Computed values

Within r2SCAN+rVV10 on r2SCAN geometries, one impact of a neutral 25 eV Ne atom on Si0.5Ge0.5(100)-2×1 passivated with one chlorine atom per dimer atom (incident along the normal, aimed at a point 0.1 Å from the highest Si atom, on a line that passes 0.64 Å from Cl 1.9 Å above the top and 0.10 Å from Si at the top, slab at 0 K, at the moment of the greatest force on the projectile) (remark: not checked against measurements; one trajectory, not a mean) is found to have a potential energy relative to the slab at rest and the projectile at infinity of 13.27 eV.

Within DFT-r2SCAN, one impact of a neutral 25 eV O atom on (100) face of TiN with no adsorbed species (incident along the normal, aimed at a point 0.1 Å from the highest Ti atom, on a line that passes 0.10 Å from Ti 0.2 Å below the top and 0.10 Å from N 2.2 Å below the top, slab at 0 K, at the moment of the greatest force on the projectile) (remark: not checked against measurements; the pseudopotentials make the closest collision's repulsion too high; one trajectory, not a mean) is found to have a potential energy relative to the slab at rest and the projectile at infinity of 20.14 eV.

One impact of a neutral 50 eV Ar atom on F-Si(100)(2×1) with one Si-F bond on each dimer atom (incident along the normal, aimed at a point 0.1 Å from the middle of the widest gap between the top atoms, on a line that passes 1.89 Å from Si 1.2 Å below the top and 0.15 Å from Si 2.5 Å below the top, slab at 0 K, at the moment of the greatest force on the projectile) was studied in PBEsol on r2SCAN geometries (remark: not checked against measurements; one trajectory, not a mean), where its potential energy relative to the slab at rest and the projectile at infinity equals 23.18 eV.

One impact of a neutral 25 eV Ar atom on low-quartz SiO2(0001) with 9.7 geminal silanols per square nanometre, in which 9.7 OH per square nanometre have been exchanged for Cl (incident along the normal, aimed at a point 0.1 Å from the highest Si atom, on a line that passes 1.31 Å from Cl 1.5 Å above the top and 0.10 Å from Si at the top, slab at 0 K, at the moment of the greatest force on the projectile) was studied in PBEsol on r2SCAN geometries (remark: not checked against measurements; one trajectory, not a mean), where its potential energy relative to the slab at rest and the projectile at infinity equals 7.05 eV.